Calculated properties

hexagonal In<sub>2</sub>GaAlO<sub>6</sub> (space group P-6m2, hexagonal), +1.6% biaxial strain in the (0001) plane | HSE06 | theoretical band-gap energy: 3.4 eV
CaLa2PtN (space group P4/mmm) | HISS | volume per atom: 24 A^3/atom
monoclinic Sn<sub>5</sub>Si<sub>3</sub> (space group Pm, monoclinic) | r²SCAN+SOC (remark: doubtful: it includes the strain energy of another functional's geometry) | heat of formation: 0.2 eV per atom
monoclinic NbNi<sub>3</sub>Al<sub>4</sub> (space group Pm, monoclinic) | HSE06 | lowest optical-branch frequency at the BZ center (negative for an imaginary mode): 67.05 cm-1